Computed values

Formula	System	Method	Remark	Surface stress along the cell's 5.34 Å edge (positive if tensile) [N/m]	Surface stress perpendicular to the cell's 5.34 Å edge (positive if tensile) [N/m]	Magnitude of the shear surface stress along the cell's 5.34 Å edge [N/m]
a free-standing (112) film of 6 cation layers cut from anatase (I41/amd) TiO2	with 1 × (O replaced by 2 Cl) on each face per 29 Å² cell	r2SCAN+rVV10	not checked against measurements	-2.15	-1.94	0.25